Crystal & Symmetry & Functional & Density of states within about 0.4 eV of the Fermi energy [states/eV per atom] \\
\hline
monoclinic Nb$_2$WTiO$_8$ & Pm & LDA+U & 0.464 \\